First-principles data

V_As near the interface of coherently strained In$_{0.5}$Ga$_{0.5}$As on InP(001), 9.6 Å into the In0.5Ga0.5As from interface 2, at a site bonded to 2 Ga + 2 In; hybrid DFT (HSE06) (remark: one site in one model; one charge is only metastable; not converged with the cell's size; this method missed its lab check); E$_{t}$ − E$_{v}$ (0/-1), InP 1.15 eV; E$_{c}$ − E(0/-1), InP 0.17 eV; E$_{t}$ − E$_{v}$ (-1/-2), In$_{0.5}$Ga$_{0.5}$As 1.15 eV; E$_{c}$ − E(-1/-2), In$_{0.5}$Ga$_{0.5}$As -0.64 eV; E$_{t}$ − E$_{v}$ (-1/-2), InP 1.61 eV; E$_{c}$ − E(-1/-2), InP -0.29 eV
an O vacancy near the interface of HfO2 on In-terminated InP(001), 1.2 Å into the amorphous HfO2 from interface 1, the upper cation-terminated (001) face of InP against HfO2, at a site bonded to 2 Hf + 1 In; hybrid DFT (HSE06) (remark: one site in one model; a nearby site is lower; a lower state of another sort isn't counted; a lower structure may be missing; this method missed its lab check); E$_{t}$ − E$_{v}$ (+2/0), InP 1.08 eV; E$_{c}$ − E(+2/0), InP 0.24 eV; (+2/0) charge transition level above the a-HfO$_{2}$ VBM 2.82 eV; E$_{c}$ − E(+2/0), amorphous HfO$_{2}$ 2.73 eV
an In vacancy near the interface of Al2O3 on In-terminated InP(001), 6.5 Å into the InP from interface 1, the upper cation-terminated (001) face of InP against Al2O3, at a site bonded to 4 P; DFT (r2SCAN) (remark: one site in one model; one charge is only metastable; the defect moves or rebonds away from this site; the same calculation in HSE06 missed its lab check); E$_{t}$ − E$_{v}$ (0/-1), InP 1.09 eV